Computed values

With DFT (PBEsol), we obtain for Ge2Si3C3 (P3m1) (+3% shear strain between [11-20] and [1-100]) (remark: without LO-TO splitting) a highest-frequency Γ mode without LO–TO splitting of 802 cm-1.
With DFT (PBEsol), we obtain for Ca₂O₂Br₂Cl (Cm) an average DOS within approximately ±0.4 eV of the Fermi level of 0.364 states/eV per atom, an isotropic shear modulus μ (Hill approximation) of 12.30 GPa, a Hill-averaged Young's modulus of 32.28 GPa, a max. Γ phonon freq. (computed cell) of 1070 cm-1, a ν (Hill average) of 0.313 and a longitudinal sound velocity vl (polycrystalline) of 3.696 km/s.
With rVV10, we obtain for Ga2AlTe3 (C2/m) a K0 of 25 GPa.
With SevenNet-l3i5 (machine-learned potential), we obtain for BeZnHgTe₃ (Cc) a K0 of 43 GPa.
With DFT (PBEsol), we obtain for Nb₂MoAu (Fm3̄m) an average DOS within approximately ±0.2 eV of the Fermi level of 0.976 states/eV per atom and an average electron speed at the Fermi level of 3.343 10⁵ m/s.
With DFT (PBEsol), we obtain for BeH₂ (I4̄2d) (ε_[100] = -1.2%, uniaxial) an E_strained − E_unstrained of 0.315 meV atom⁻¹ and a uniaxial stress (tension positive) of -0.739 GPa.
Calculations on BaCu₂ (Cmmm) with rVV10 yield an average DOS within approximately ±0.4 eV of the Fermi level of 0.443 states/eV per atom.
Calculations on HfNb₃Ru₂Zn₂ (I4mm) with PET-OMAD-S (machine-learned potential) yield a K0 of 159 GPa.
Calculations on TaCoGe (P6₃mc) with WC (remark: doubtful: the average over energy may be far from the value at the Fermi level itself, and can even change the other way) yield an average DOS within approximately ±0.2 eV of the Fermi level of 0.277 states/eV per atom.
Calculations on TiPdCuIn (F4̄3m) with PET-OMat-S (machine-learned potential) yield a formation enthalpy of -0.36 eV atom⁻¹.
Calculations on Zr₂Ir₃In₂ (R3̄m) with DFT (r2SCAN) yield a formation enthalpy of -0.73 eV atom⁻¹.
Calculations on Ti2VMoN2 (Imm2) (-3% uniaxial strain along [001], other dimensions held) with DFT (PBEsol) (remark: without LO-TO splitting) yield a highest-frequency Γ mode without LO–TO splitting of 695 cm-1.
Calculations on CaPd₂PGe (I4mm) with DFT (PBEsol) yield a K0 of 112 GPa.
With DFT (r2SCAN), we obtain for ordered Ga₀.₇₅Al₀.₂₅P (Pmm2) a formation enthalpy of -0.58 eV atom⁻¹.
Calculations on KBeP (P-6m2) with DFT (PBEsol) yield an isotropic shear modulus μ (Hill approximation) of 36.07 GPa, a Hill-averaged Young's modulus of 86.54 GPa, a second-order elastic constant C11 of 139.2 GPa, a second-order elastic constant C12 of 32.43 GPa and a second-order elastic constant C13 of 8.08 GPa.
Calculations on Cs₂I₂S₅O (Cm) with DFT (r2SCAN) yield a ρ of 3.645 g/cm3, an average nearest-neighbor distance ⟨dNN⟩ of 2.455 Å, a unit-cell parameter a of 12.67 Å, a lattice parameter b of 7.522 Å, a cell parameter along the c axis of 8.229 Å and an interaxial angle β in the conventional cell of 126.1 degrees.
Calculations on AsSI (P2₁/m) (in the AsSBr lattice) with DFT-LDA yield a calculated band gap of 1.17 eV.
With AK13, we obtain for PbZnS₂ (Pmn2₁) (P = 4 GPa) a calculated band gap of 1.47 eV.
Calculations on AgNiGaAl (P4mm) with MS0 yield a formation enthalpy of -0.31 eV atom⁻¹.
Calculations on Cu₃Sn (P6₃/mmc) with OFR2 (remark: doubtful) yield an average DOS within approximately ±0.2 eV of the Fermi level of 0.290 states/eV per atom.
With rev-vdW-DF2, we obtain for ordered Zr₀.₅Ti₀.₅SeTe (P2/m) a mean atomic volume of 26.8 Å^3/atom.
With PET-MAD-S 1.6 (machine-learned potential), we obtain for ordered Cd₀.₄Zn₀.₆S₀.₆Se₀.₄ (R3m) a K0 of 61 GPa.
Calculations on SrSbH (P21/m) with ωB97X yield a calculated band gap of 4.58 eV.
With HSE06+D3(BJ), we obtain for ordered Hf₀.₅Zr₀.₅SeTe (C2/m) a calculated band gap of 0.00 eV.
With DFT (PBEsol), we obtain for Mg4Se3O5 (R3) a mean atomic volume of 13.8 Å^3/atom.
Calculations on B₂PAs (Pmc2₁) with hybrid DFT (HSE06) yield a calculated minimum vertical band gap of 1.754 eV.
With DFT (PBEsol), we obtain for Ba₂SrLaO₄ (C2/m) a K0 of 94 GPa.
With DFT (PBEsol), we obtain for Pb₃CdS₂Se₂ (R3̄m) (remark: without LO-TO splitting) a highest-frequency Γ mode without LO–TO splitting of 231 cm-1.
With hybrid DFT (HSE06), we obtain for LiLuSiCO₆ (R3) (remark: doubtful: it includes the strain energy of another functional's geometry) a mixing enthalpy with respect to R3̄ LiLuC₂O₆ and R3̄ LiLuSi₂O₆ of 119.1 meV atom⁻¹.
With hybrid DFT (HSE06), we obtain for Te (P3₁21) (under +3% shear between [0001] and [11̄00]) a calculated band gap of 0.90 eV. Experimentally, unstrained Te (P3121) has a band gap of 0.34 eV (crystalline Te).
Calculations on NaLaTe2 (R-3m) with hybrid DFT (HSE06) yield a lowest optical-branch frequency at the BZ center (negative for an imaginary mode) of 87.72 cm-1.
With DFT (PBEsol), we obtain for AgCuAl₂Se₄ (I4̄) a Debye temperature from elastic wave velocities of 256.6 K.